Relaxed structures from a DFT study of interstitial Ti in Ge4Se3S (P-1)

They can include metastable forms and reference structures, such as a clean host or a free molecule. Learned potentials proposed many of the starting structures, and made any amorphous part.

A periodic cell (Ge32S8Se24Ti, charge +4), relaxed in r2SCAN+rVV10 with forces of up to 0.17 eV/Å left:
65
Lattice="-11.7588 0.0165 -0.0215 3.5389 -2.9523 -10.8487 -3.7098 -11.5476 0.0072" pbc="T T T"
Ge -5.047 -4.587 -10.355
Ge -6.172 -13.059 -10.318
Ge -11.835 -13.357 -9.498
Ge -1.118 -7.759 -9.478
Ge -6.969 -7.675 -9.512
Se -1.212 -5.155 -9.459
Ge -3.511 -10.573 -9.438
Ge 1.399 -4.81 -9.39
Ge -9.358 -10.583 -9.278
Se -7.227 -5.125 -9.263
Se -8.459 -13.783 -9.2
Se -2.558 -13.837 -9.231
Se -0.14 -10.86 -9.153
Se -6.05 -10.832 -9.202
Se -9.463 -8.058 -9.182
Se -3.594 -8.036 -9.187
Ti -2.959 -3.806 -8.429
S -3.054 -10.98 -7.047
Se -6.486 -7.982 -6.992
Se -0.692 -7.903 -6.966
S -10.004 -5.144 -7.014
S -3.968 -5.144 -6.875
Se -1.783 -2.31 -6.937
Se -7.727 -2.183 -6.921
Ge -2.889 -13.382 -6.759
S -8.943 -10.808 -6.839
Ge -0.69 -10.465 -6.696
Ge -3.967 -7.677 -6.692
Ge -9.924 -7.555 -6.7
Ge -7.603 -4.753 -6.686
Ge -6.501 -10.525 -6.632
Ge -9.019 -13.155 -6.13
Ge -1.946 -4.567 -5.543
Ge -8.871 -1.359 -4.467
Ge -10.082 -9.827 -4.43
Ge -6.82 -12.619 -4.061
Ge -4.36 -9.745 -4.059
Ge -7.907 -6.947 -4.123
Ge -11.241 -4.069 -4.075
Ge -5.562 -3.999 -4.082
Ge -1.997 -7.017 -3.981
Se -10.154 -12.345 -3.835
Se -4.325 -12.285 -3.775
S -7.78 -9.386 -3.822
Se -5.398 -6.509 -3.803
S -8.833 -3.703 -3.818
S -1.976 -9.418 -3.668
Se -11.249 -6.588 -3.739
S -3.142 -3.52 -3.693
Se -10.82 -9.364 -1.652
Se -9.487 -0.679 -1.669
Se -4.923 -9.35 -1.573
Se -8.336 -6.504 -1.582
Se -5.929 -3.685 -1.601
Se -11.809 -3.612 -1.617
Se -3.505 -0.692 -1.596
Se -2.457 -6.512 -1.533
Ge -7.422 -9.702 -1.44
Ge -8.439 -3.993 -1.418
Ge -13.338 -9.685 -1.311
Ge -4.988 -6.812 -1.277
Ge -0.251 -1.103 -1.279
Ge -10.838 -6.812 -1.225
Ge -2.511 -4.02 -1.238
Ge -5.913 -1.218 -1.167

A periodic cell (Ge32S8Se24Ti, charge +2, atomic moments summing to 1.5 μB), relaxed in r2SCAN+rVV10 with forces of up to 0.15 eV/Å left:
65
Lattice="-11.7588 0.0165 -0.0215 3.5389 -2.9523 -10.8487 -3.7098 -11.5476 0.0072" pbc="T T T"
Ge -5.849 -13.428 -9.66
Ge -1.176 -7.625 -9.692
Ge -7.032 -7.634 -9.586
Ge -11.749 -13.415 -9.532
Ge -3.44 -10.562 -9.512
Ge 1.37 -4.853 -9.474
Ge -4.542 -4.827 -9.534
Ge -9.344 -10.55 -9.392
Se -2.467 -13.849 -9.294
Se -0.093 -10.926 -9.269
Se -9.512 -8.022 -9.296
Se -3.639 -8.031 -9.272
Se -7.066 -5.119 -9.269
Se -1.174 -5.124 -9.305
Se -8.344 -13.809 -9.239
Se -5.979 -10.912 -9.245
S -4.095 -5.091 -7.154
S -3.013 -10.952 -7.136
Se -0.618 -8.06 -7.136
Se -6.607 -7.881 -7.055
S -9.966 -5.161 -7.107
Se -1.78 -2.165 -7.142
Se -7.697 -2.195 -7.028
S -9.009 -10.795 -6.926
Ge -2.965 -13.353 -6.79
Ge -0.634 -10.614 -6.785
Ge -9.857 -7.572 -6.795
Ge -4.075 -7.493 -6.788
Ge -1.713 -4.694 -6.832
Ge -7.595 -4.758 -6.749
Ge -9.022 -13.142 -6.258
Ge -6.726 -10.32 -6.273
Ge -1.781 -7.11 -4.92
Ge -7.924 -6.885 -4.26
Ge -10.206 -9.713 -4.243
Ge -5.422 -3.966 -4.159
Ge -9.06 -1.195 -4.232
Ge -3.065 -1.157 -4.152
Ge -4.255 -9.733 -4.13
Ge 0.385 -4.091 -4.111
S -7.769 -9.342 -3.964
Se -10.217 -12.303 -3.921
Se -4.268 -12.304 -3.85
S -1.871 -9.288 -3.869
Se -5.404 -6.497 -3.896
Se -11.295 -6.641 -3.843
S -8.988 -3.607 -3.822
S -3.046 -3.54 -3.837
Ti -12.653 -8.029 -1.994
Se -4.779 -9.36 -1.677
Se -8.24 -6.473 -1.659
Se -2.632 -6.312 -1.741
Se -11.877 -3.651 -1.653
Se -5.97 -3.604 -1.683
Se -3.533 -0.667 -1.696
Se -10.507 -9.546 -1.633
Se -9.419 -0.852 -1.634
Ge -7.301 -9.689 -1.515
Ge -5.039 -6.848 -1.358
Ge -8.498 -3.932 -1.432
Ge -2.63 -3.836 -1.436
Ge -6.01 -1.091 -1.35
Ge -0.176 -1.147 -1.333
Ge -10.389 -7.105 -0.659
Ge -13.058 -10.196 -0.549

A periodic cell (Ge32S8Se24Ti, charge +1, atomic moments summing to 0.8 μB), relaxed in r2SCAN+rVV10 with forces of up to 0.11 eV/Å left:
65
Lattice="-11.7588 0.0165 -0.0215 3.5389 -2.9523 -10.8487 -3.7098 -11.5476 0.0072" pbc="T T T"
Ge -1.107 -7.496 -9.681
Ge -11.652 -13.376 -9.567
Ge -3.654 -10.351 -9.638
Ge -6.954 -7.671 -9.593
Ge -5.718 -13.346 -9.536
Se -3.652 -7.809 -9.45
Ge -4.483 -4.797 -9.534
Ge 1.446 -4.849 -9.507
Se -2.335 -13.874 -9.267
Se -6.134 -10.817 -9.308
Ge -9.44 -10.586 -9.31
Se -7.001 -5.135 -9.27
Se -1.119 -4.986 -9.326
Se -8.235 -13.787 -9.235
Se -9.445 -8.07 -9.227
Se -0.22 -10.949 -9.045
S -3.499 -10.546 -7.199
Se -6.493 -7.964 -7.059
Se -0.621 -7.683 -7.13
S -9.847 -5.156 -7.126
S -4.012 -5.094 -7.131
Se -7.497 -2.29 -7.082
Se -1.553 -2.133 -7.067
S -8.892 -10.884 -6.99
Ge -4.047 -7.442 -7.009
Ge -6.419 -10.524 -6.766
Ge -7.464 -4.822 -6.769
Ge -1.572 -4.719 -6.805
Ge 1.111 -2.106 -6.774
Ge -1.321 -11.377 -6.728
Ge -9.891 -7.551 -6.744
Ge -8.76 -13.253 -6.648
Ti -2.272 -9.057 -5.899
Ge -10.244 -9.716 -4.174
Ge -7.894 -6.925 -4.18
Ge -11.262 -3.938 -4.209
Ge -5.403 -3.937 -4.161
Ge -3.038 -1.143 -4.165
Ge -8.934 -1.153 -4.061
Ge -4.405 -9.731 -4.034
Ge -1.978 -6.831 -4.01
Se -10.135 -12.277 -3.886
Se -11.233 -6.488 -3.855
Se -5.367 -6.48 -3.872
Se -4.232 -12.25 -3.823
S -7.835 -9.33 -3.843
S -8.882 -3.584 -3.825
S -3.021 -3.553 -3.809
S -1.955 -9.268 -3.569
Se -8.344 -6.456 -1.669
Se -11.821 -3.558 -1.688
Se -5.933 -3.57 -1.677
Se -3.513 -0.648 -1.685
Se -10.637 -9.375 -1.635
Se -4.863 -9.314 -1.626
Se -2.474 -6.41 -1.603
Se -9.36 -0.757 -1.553
Ge -7.422 -9.664 -1.454
Ge -8.47 -3.918 -1.451
Ge -4.987 -6.781 -1.37
Ge -2.575 -3.861 -1.432
Ge -6.001 -1.038 -1.379
Ge -10.838 -6.858 -1.337
Ge -0.121 -1.069 -1.311
Ge -12.947 -9.92 -0.661

A periodic cell (Ge32S8Se24Ti, atomic moments summing to 1.5 μB), relaxed in r2SCAN+rVV10:
65
Lattice="-11.7588 0.0165 -0.0215 3.5389 -2.9523 -10.8487 -3.7098 -11.5476 0.0072" pbc="T T T"
Ge -11.834 -13.461 -9.573
Ge -1.171 -7.665 -9.569
Ge -5.934 -13.43 -9.51
Ge -6.965 -7.693 -9.516
Ge -9.46 -10.578 -9.441
Ge 1.314 -4.839 -9.417
Ge -4.568 -4.727 -9.397
Se -0.254 -10.931 -9.273
Ge -3.491 -10.621 -9.315
Se -9.485 -8.016 -9.283
Se -2.558 -13.849 -9.203
Se -8.427 -13.74 -9.174
Se -7.068 -5.154 -9.214
Se -1.216 -5.177 -9.184
Se -5.984 -10.922 -9.083
Se -3.593 -8.069 -9.134
S -9.961 -5.161 -7.071
Se -7.735 -2.252 -7.05
S -3.011 -11.003 -6.961
S -9.498 -10.791 -7.037
Se -0.508 -8.118 -7.012
Se -6.549 -8.033 -6.968
S -4.143 -5.096 -6.99
Se -1.8 -2.269 -6.998
Ge -9.759 -7.576 -6.776
Ge -8.998 -13.129 -6.677
Ge -12.01 -10.7 -6.717
Ge -7.589 -4.767 -6.72
Ge -1.758 -4.775 -6.697
Ge 0.726 -1.887 -6.687
Ge -6.627 -10.606 -6.596
Ge -4.098 -7.49 -6.649
Ge -4.506 -10.253 -5.207
Ge -1.41 -7.212 -4.733
Ge -7.949 -6.975 -4.178
Ge -12.772 -12.632 -4.089
Ge -10.218 -9.688 -4.067
Ge -11.299 -3.92 -4.133
Ge -5.454 -3.926 -4.13
Ge -3.183 -1.244 -4.115
Se -4.39 -12.411 -3.917
S -1.554 -9.508 -3.868
Se -10.245 -12.235 -3.806
S -7.788 -9.376 -3.827
Ti -3.664 -8.204 -3.757
Se -11.048 -6.453 -3.792
S -3.089 -3.645 -3.801
S -8.942 -3.529 -3.786
Se -5.488 -6.449 -3.729
Se -4.762 -9.36 -1.701
Se -2.52 -6.586 -1.717
Se -8.324 -6.432 -1.617
Se -11.896 -3.576 -1.648
Se -5.99 -3.562 -1.631
Se -9.463 -0.671 -1.597
Se -3.562 -0.698 -1.614
Ge -7.308 -9.685 -1.478
Ge -13.147 -9.645 -1.466
Se -10.593 -9.376 -1.546
Ge -2.65 -4.054 -1.448
Ge -8.512 -3.896 -1.419
Ge -0.203 -1.019 -1.357
Ge -6.066 -1.034 -1.305
Ge -10.78 -6.858 -1.208
Ge -4.883 -6.941 -1.004

A periodic cell (Ge32S8Se24Ti, charge -1, atomic moments summing to 0.8 μB), relaxed in r2SCAN+rVV10 with forces of up to 0.12 eV/Å left:
65
Lattice="-11.7588 0.0165 -0.0215 3.5389 -2.9523 -10.8487 -3.7098 -11.5476 0.0072" pbc="T T T"
Ge -11.76 -13.38 -9.523
Ge -1.032 -7.687 -9.534
Ge -6.917 -7.502 -9.515
Ge 1.329 -4.859 -9.467
Ge -4.562 -4.595 -9.474
Ge -5.971 -13.331 -9.408
Ge -9.255 -10.471 -9.352
Ge -3.436 -10.636 -9.3
Se -9.41 -7.899 -9.251
Se -2.537 -13.844 -9.219
Se -8.452 -13.615 -9.16
Se -0.061 -10.843 -9.234
Se -1.208 -5.149 -9.246
Se -7.067 -4.969 -9.184
Se -3.498 -8.153 -9.123
Se -5.951 -10.839 -8.967
S -10.039 -5.081 -7.099
S -4.133 -4.752 -7.061
S -8.965 -10.731 -7.003
Se -0.585 -8 -7.031
Se -6.421 -7.829 -6.989
Se -1.62 -2.254 -6.987
Se -8.012 -2.019 -6.994
S -2.81 -11.023 -6.928
Ge -9.843 -7.482 -6.75
Ge -12.125 -10.5 -6.732
Ge -1.741 -4.793 -6.742
Ge -7.654 -4.524 -6.675
Ge -5.173 -2.649 -6.667
Ge -6.755 -10.283 -6.581
Ge -3.841 -7.568 -6.624
Ge 1.135 -1.892 -6.546
Ge -3.981 -9.683 -5.157
Ge -3.324 -1.582 -5.229
Ge -10.25 -9.762 -4.187
Ge -7.905 -6.936 -4.229
Ge -1.978 -6.895 -4.154
Ge -5.448 -4.08 -4.076
Ge 0.397 -3.923 -4.078
Ti -6.017 -10.913 -3.961
Ge -8.999 -1.139 -4.04
Se -10.14 -12.296 -3.861
S -1.952 -9.311 -3.926
Se -5.377 -6.62 -3.851
Se -11.229 -6.493 -3.863
S -3.118 -3.61 -3.885
Se -4.152 -12.508 -3.752
S -8.957 -3.549 -3.757
S -7.944 -9.283 -3.743
Se -3.479 -0.613 -1.755
Se -4.958 -9.528 -1.741
Se -10.829 -9.367 -1.675
Se -8.35 -6.461 -1.674
Se -2.499 -6.477 -1.647
Se -11.821 -3.687 -1.578
Se -5.943 -3.603 -1.623
Se -9.382 -0.668 -1.565
Ge -13.379 -9.686 -1.508
Ge -2.596 -3.911 -1.456
Ge -4.995 -7.01 -1.369
Ge -10.854 -6.844 -1.37
Ge -8.47 -3.951 -1.396
Ge -5.963 -1.01 -1.393
Ge -0.157 -1.162 -1.296
Ge -7.176 -9.938 -0.638

A periodic cell (Ge32S8Se24Ti, charge -2, atomic moments summing to 1.4 μB), relaxed in r2SCAN+rVV10:
65
Lattice="-11.7588 0.0165 -0.0215 3.5389 -2.9523 -10.8487 -3.7098 -11.5476 0.0072" pbc="T T T"
Ge -5.89 -13.486 -9.491
Ge -11.691 -13.358 -9.473
Ge -1.104 -7.721 -9.522
Ge -6.993 -7.469 -9.53
Ge -3.414 -10.609 -9.399
Ge 1.249 -4.773 -9.409
Se -2.481 -13.741 -9.265
Ge -9.265 -10.382 -9.339
Se -1.303 -5.177 -9.294
Ge -4.61 -4.728 -9.34
Se -0.02 -10.806 -9.189
Se -3.621 -8.069 -9.225
Se -5.904 -11.013 -9.069
Se -9.473 -7.846 -9.139
Se -7.122 -4.95 -9.126
Se -8.361 -13.753 -8.988
S -2.908 -10.933 -7.043
S -8.813 -10.764 -6.953
Se -0.725 -7.986 -7.003
Se -6.591 -7.678 -6.99
S -4.041 -5.203 -7.032
S 1.209 -4.901 -7.007
Se -1.504 -2.419 -7.031
Se -7.678 -2.118 -6.988
Ge -2.695 -13.341 -6.741
Ge -12.289 -10.503 -6.713
Ge -4.059 -7.609 -6.727
Ge -1.258 -4.988 -6.709
Ge -9.03 -13.13 -6.575
Ge -6.367 -10.528 -6.575
Ge -9.96 -7.189 -6.632
Ge -7.581 -5.405 -6.645
Ge -5.599 -4.455 -5.354
Ge -6.39 -12.674 -5.188
Ge -10.234 -9.68 -4.123
Ge -4.289 -9.665 -4.138
Ge -9.05 -1.144 -4.132
Ge -7.898 -7.016 -4.042
Ge -2.14 -6.744 -4.024
Ge 0.305 -3.845 -3.978
Ti -4.604 -2.396 -4.03
Se -4.238 -12.221 -3.914
Se -5.427 -6.568 -3.855
S -7.846 -9.424 -3.769
S -1.945 -9.306 -3.767
Se -11.349 -6.374 -3.787
S -8.973 -3.535 -3.802
Se -10.271 -12.188 -3.664
S -2.745 -3.968 -3.691
Se -5.875 -3.529 -1.831
Se -3.611 -0.844 -1.776
Se -4.9 -9.389 -1.624
Se -10.791 -9.294 -1.61
Se -8.351 -6.42 -1.602
Se -9.502 -0.642 -1.619
Ge -13.337 -9.636 -1.45
Se -2.435 -6.585 -1.473
Ge -8.386 -3.824 -1.495
Se -11.761 -3.542 -1.498
Ge -7.405 -9.881 -1.424
Ge -2.574 -4 -1.394
Ge -0.265 -1.028 -1.354
Ge -10.86 -6.771 -1.309
Ge -4.946 -6.831 -1.293
Ge -5.98 -1.155 -1.046

A periodic cell (Ge32S8Se24Ti, atomic moments summing to 1.4 μB), relaxed in r2SCAN+rVV10:
65
Lattice="-11.7588 0.0165 -0.0215 3.5389 -2.9523 -10.8487 -3.7098 -11.5476 0.0072" pbc="T T T"
Ge -6.985 -7.551 -9.558
Ge -11.752 -13.399 -9.474
Ge -5.959 -13.364 -9.528
Ge -1.11 -7.684 -9.529
Ge -3.445 -10.558 -9.395
Ge -9.336 -10.405 -9.399
Ge 1.268 -4.736 -9.4
Se -2.536 -13.726 -9.259
Ge -4.553 -4.732 -9.335
Se -8.411 -13.748 -9.203
Se -0.073 -10.863 -9.181
Se -3.61 -8.017 -9.21
Se -9.481 -7.857 -9.191
Se -1.275 -5.129 -9.25
Se -7.04 -5.035 -9.153
Se -5.975 -10.895 -9.105
S -2.956 -10.889 -7.04
S -8.933 -10.757 -7
Se -0.718 -7.977 -7.011
Se -6.567 -7.795 -7.004
S -4.043 -5.129 -6.977
S 1.242 -4.922 -6.995
Se -1.607 -2.309 -7.007
Se -7.676 -2.247 -6.985
Ge -2.77 -13.3 -6.745
Ge -8.962 -13.193 -6.72
Ge -12.333 -10.487 -6.71
Ge -4.029 -7.563 -6.704
Ge -9.989 -7.238 -6.685
Ge -7.597 -5.187 -6.671
Ge -1.288 -4.873 -6.654
Ge -6.573 -10.445 -6.64
Ge -5.584 -4.423 -5.256
Ge -6.41 -12.63 -5.051
Ge -10.228 -9.752 -4.153
Ge -8.954 -1.224 -4.221
Ge -4.321 -9.646 -4.149
Ge -7.939 -7.019 -4.077
Ge -11.317 -3.904 -4.051
Ge -2.075 -6.867 -4.04
Se -4.235 -12.185 -3.911
Se -5.453 -6.563 -3.894
S -7.852 -9.439 -3.808
S -1.962 -9.308 -3.779
Se -11.309 -6.443 -3.782
S -2.695 -3.852 -3.768
S -8.882 -3.617 -3.813
Se -10.199 -12.267 -3.728
Ti -4.508 -2.481 -3.613
Se -9.47 -0.661 -1.699
Se -10.759 -9.357 -1.637
Se -4.918 -9.343 -1.646
Se -8.337 -6.472 -1.593
Se -5.876 -3.573 -1.648
Se -11.733 -3.536 -1.552
Se -3.592 -0.822 -1.649
Se -2.469 -6.529 -1.518
Ge -8.414 -3.897 -1.461
Ge -7.42 -9.81 -1.447
Ge -13.288 -9.686 -1.441
Ge -10.835 -6.841 -1.287
Ge -4.982 -6.779 -1.328
Ge -2.502 -3.98 -1.345
Ge -0.207 -1.022 -1.348
Ge -5.926 -1.202 -0.834

A periodic cell (Ge72S18Se54Ti, charge -2, atomic moments summing to 1.4 μB), relaxed in r2SCAN+rVV10:
145
Lattice="7.2487 8.5952 -10.8559 7.1351 8.7137 10.8612 10.3895 -8.62 10.8881" pbc="T T T"
S 5.476 6.422 -7.053
Se 7.922 9.303 -7.117
Ge 7.84 6.72 -6.682
Ge 7.558 4.63 -4.104
Ge 13.414 4.63 -4.068
Ge 10.071 7.577 -4.121
Ge 12.241 10.55 -3.984
Se 8.994 10.618 -3.906
Se 10.074 5.004 -3.846
S 12.408 7.93 -3.761
S 11.741 13.307 -3.803
Se 10.573 2.151 -1.67
Se 4.673 2.213 -1.64
Se 13.014 4.994 -1.589
Se 7.104 5.066 -1.606
Se 9.47 7.944 -1.617
Ge 13.912 1.626 -1.498
Se 11.961 10.705 -1.478
Ge 11.823 13.328 -1.5
Ge 8.06 1.813 -1.441
Ge 2.145 1.892 -1.45
Ge 6.969 7.599 -1.372
Ge 12.808 7.584 -1.441
Ge 4.592 4.742 -1.347
Ge 10.495 4.667 -1.346
Ge 9.439 10.502 -1.339
Ge 17.781 1.058 1.245
Ge 6.085 1.079 1.321
Ge 11.87 1.078 1.347
Ge 8.51 3.925 1.416
Ge 10.925 6.832 1.366
Ge 15.63 12.6 1.394
Se 11.692 3.631 1.531
Ge 14.258 3.961 1.502
Ge 16.768 6.808 1.453
Ge 13.313 9.712 1.472
Se 3.574 0.62 1.563
Se 9.365 0.741 1.607
Se 5.917 3.63 1.571
Se 8.411 6.493 1.615
Se 14.238 6.523 1.613
Se 15.291 0.777 1.682
Se 10.798 9.367 1.688
Se 16.669 9.364 1.683
Se 13.116 12.258 1.658
Se 15.568 15.137 1.705
Se 17.811 3.551 1.796
S 8.832 3.631 3.75
S 4.214 -2.287 3.807
S 9.994 -2.092 3.79
Se 6.378 0.842 3.829
S 3.242 3.326 3.826
Se 5.62 6.322 3.817
S 7.881 9.368 3.792
S 13.751 9.352 3.834
Se 12.27 0.751 3.852
S 14.217 3.768 3.852
Se 17.096 6.394 3.916
Se 11.348 6.455 3.86
Se 16.053 12.258 3.883
Ge 6.64 -1.967 4.059
Ge 3.233 0.881 4.061
Ge 8.884 1.259 4.111
Ge 5.814 3.62 4.101
Ge 11.54 3.898 4.074
Ge 8.099 6.943 4.106
Ge 13.846 6.911 4.108
Ge 12.662 12.703 4.131
Ge 12.361 -1.75 4.153
Ge 14.82 1.463 4.181
Ge 17.234 3.139 4.224
Ge 16.131 9.692 4.164
Ge 10.24 9.769 4.16
Ge 19.445 6.972 4.307
Ge 19.251 4.096 5.547
Ge 15.828 7.492 6.634
Ge 9.903 7.583 6.723
Ge 18.277 10.517 6.691
Ge 12.357 10.56 6.74
Ge 12.017 -3.892 6.824
Ge 14.482 -0.975 6.816
Ge 8.622 -0.946 6.759
Ge 10.938 1.847 6.77
Ge 13.482 4.791 6.778
Ge 7.459 4.869 6.83
Ti 20.218 6.244 6.771
Ge 16.861 1.703 6.888
Se 7.554 2.306 7.021
S 15.882 5.079 7.035
Se 12.409 8.026 7.034
S 20.649 10.897 7.025
Se 8.694 -3.509 7.058
Se 14.547 -3.517 7.054
S 16.87 -0.686 7.148
S 11.022 -0.587 7.107
Se 13.486 2.233 7.06
S 9.968 5.192 7.084
S 14.736 10.929 7.058
Se 18.269 7.987 7.206
Se 18.936 5.105 9.031
Se 21.213 7.817 8.987
Se 9.193 -6.443 9.241
Se 8.101 -0.621 9.236
Se 12.972 5.133 9.247
Se 15.336 8.009 9.15
Se 9.39 8.091 9.197
Se 11.584 -3.484 9.329
Se 13.964 -0.627 9.307
Se 16.439 2.245 9.325
Se 10.517 2.296 9.259
Se 7.146 5.152 9.328
Ge 16.427 4.834 9.386
Ge 10.396 4.859 9.414
Ge 6.854 7.684 9.428
Ge 11.417 -0.931 9.478
Ge 8.001 1.921 9.502
Ge 12.855 7.671 9.52
Ge 9.06 -3.891 9.556
Ge 13.907 1.923 9.562
Ge 18.869 7.494 9.803
Ge 20.1 4.012 12.233
Ge 14.262 4.083 12.247
Ge 15.36 -1.761 12.267
Ge 17.768 1.134 12.336
Ge 10.865 6.785 12.312
Ge 16.686 6.94 12.254
Ge 22.589 6.945 12.318
Ge 13.079 -4.728 12.386
Ge 11.947 1.074 12.36
Se 14.144 6.645 12.374
Se 11.757 3.608 12.476
Se 17.582 3.682 12.543
Se 20.065 6.555 12.526
Se 15.271 0.717 12.68
Se 12.905 -2.209 12.773
S 12.357 0.746 14.747
Se 20.536 3.689 14.742
Se 14.509 4.146 14.781
Ge 11.347 4.022 14.97
Ge 17.048 4.237 15.033
Ge 14.749 1.222 15.16
Ge 14.852 -0.974 16.495
Ge 16.889 2.007 17.613
Se 17.005 -0.535 17.775
S 19.262 2.403 17.945

A periodic cell (Ge72S18Se54Ti, charge -1, atomic moments summing to 0.8 μB), relaxed in r2SCAN+rVV10:
145
Lattice="7.2487 8.5952 -10.8559 7.1351 8.7137 10.8612 10.3895 -8.62 10.8881" pbc="T T T"
S 5.463 6.425 -7.054
Se 7.82 9.308 -7.008
Ge 7.842 6.765 -6.686
Ge 10.363 9.565 -6.732
Ge 7.544 4.635 -4.098
Ge 13.429 4.59 -4.101
Ge 10.051 7.556 -4.128
Ge 12.315 10.387 -3.997
Se 8.955 10.72 -3.945
Se 10.065 5.009 -3.848
S 12.416 7.905 -3.751
S 11.811 13.315 -3.73
Se 10.594 2.125 -1.672
Se 4.683 2.212 -1.629
Se 13.011 4.982 -1.613
Se 7.097 5.087 -1.6
Se 9.447 7.972 -1.649
Ge 13.937 1.693 -1.451
Ge 2.151 1.904 -1.456
Se 11.951 10.692 -1.492
Ge 8.081 1.806 -1.442
Ge 4.59 4.743 -1.352
Ge 12.831 7.544 -1.401
Ge 6.942 7.625 -1.418
Ge 9.409 10.525 -1.38
Ge 11.92 13.267 -1.351
Ge 10.496 4.644 -1.347
Ge 11.822 1.106 1.349
Ge 6.033 1.099 1.357
Ge 17.796 1.068 1.389
Ge 8.488 3.935 1.436
Ge 10.863 6.842 1.392
Ge 16.72 6.78 1.396
Ge 15.63 12.583 1.4
Se 11.655 3.637 1.536
Ge 14.229 3.919 1.484
Ge 13.285 9.703 1.479
Se 3.517 0.674 1.62
Se 9.335 0.732 1.62
Se 5.915 3.636 1.64
Se 14.2 6.491 1.608
Se 15.274 0.759 1.676
Se 8.355 6.495 1.658
Se 16.649 9.323 1.686
Se 10.764 9.373 1.7
Se 13.112 12.248 1.671
Se 15.559 15.112 1.701
Se 17.824 3.585 1.822
S 4.19 -2.269 3.819
S 9.97 -2.108 3.806
S 8.89 3.602 3.77
S 14.272 3.676 3.807
S 13.725 9.331 3.836
S 7.848 9.364 3.815
Se 12.233 0.74 3.856
Se 6.365 0.809 3.863
S 3.202 3.467 3.864
Se 5.489 6.324 3.854
Se 17.143 6.439 3.906
Se 11.312 6.461 3.878
Se 16.053 12.24 3.888
Ge 6.606 -1.953 4.07
Ge 8.871 1.213 4.13
Ge 11.416 3.902 4.079
Ge 13.823 6.884 4.106
Ge 12.652 12.718 4.149
Ge 12.326 -1.764 4.173
Ge 14.718 1.354 4.159
Ge 5.658 3.664 4.161
Ge 8.004 6.946 4.159
Ge 16.1 9.695 4.174
Ge 10.216 9.765 4.175
Ge 17.222 3.856 4.309
Ge 19.365 4.306 5.701
Ge 13.525 4.778 6.745
Ge 15.924 7.472 6.671
Ge 9.926 7.59 6.731
Ge 18.315 10.422 6.696
Ge 12.361 10.568 6.747
Ge 12.032 -3.916 6.78
Ge 8.621 -0.957 6.766
Ge 14.496 -0.983 6.77
Ge 10.945 1.844 6.786
Ge 16.809 1.762 6.809
Ge 7.587 4.819 6.82
Se 8.692 -3.522 7.048
Se 14.558 -3.525 7.042
Se 7.604 2.248 7.042
Se 13.493 2.23 7.044
Se 12.429 8.028 7.032
S 20.671 10.85 7.036
S 16.876 -0.656 7.101
S 11.017 -0.589 7.1
S 15.939 5.065 7.062
S 10.021 5.171 7.092
S 14.74 10.93 7.063
Se 18.393 7.894 7.176
Ti 20.443 6.123 7.369
Se 9.207 -6.445 9.245
Se 13.005 5.125 9.224
Se 21.267 7.846 9.243
Se 15.385 8.001 9.168
Se 9.401 8.095 9.195
Se 11.594 -3.505 9.281
Se 8.112 -0.644 9.252
Se 13.984 -0.633 9.261
Se 16.437 2.233 9.316
Se 10.535 2.279 9.28
Se 7.192 5.148 9.319
Se 18.936 5.062 9.286
Ge 10.449 4.84 9.439
Ge 16.384 4.791 9.438
Ge 6.873 7.692 9.415
Ge 9.08 -3.903 9.549
Ge 11.449 -0.959 9.468
Ge 8.021 1.897 9.536
Ge 12.895 7.663 9.516
Ge 13.915 1.909 9.552
Ge 18.941 7.448 10.094
Ge 15.365 -1.729 12.217
Ge 20.091 3.972 12.246
Ge 14.251 4.079 12.234
Ge 13.057 -4.689 12.343
Ge 11.912 1.124 12.314
Ge 10.834 6.836 12.327
Ge 16.656 6.926 12.283
Ge 22.608 6.938 12.322
Ge 17.74 1.125 12.355
Se 14.132 6.638 12.392
Se 12.883 -2.145 12.459
Se 11.735 3.66 12.457
Se 20.069 6.527 12.542
Se 17.575 3.664 12.569
Se 15.248 0.729 12.709
S 12.279 0.811 14.702
Se 20.524 3.69 14.756
Se 14.512 4.072 14.76
Ge 12.377 -1.579 14.906
Ge 11.344 4.031 14.962
Ge 17.038 4.207 15.053
Ge 14.666 1.183 15.209
Ge 14.697 -1.041 16.573
Ge 16.878 1.998 17.604
Se 16.952 -0.535 17.77
S 19.261 2.381 17.931
